Hf3CrN5 (No. 8); DFT-r2SCAN; crystal density 10.05 g/cc; signed distance to the hull of all other phases (positive above) 53 meV per atom; crystal binding energy relative to isolated atoms 6.77 eV/atom
Al2SrSiO3N2 (No. 19); DFT-r2SCAN; E_f -2.55 eV/atom
WCuF8 (No. 2); r²SCAN+rVV10; total magnetic moment per atom 0.00 μB/atom
BeZnMgS3 (No. 4); r²SCAN+rVV10; total magnetic moment per atom 0.00 μB/atom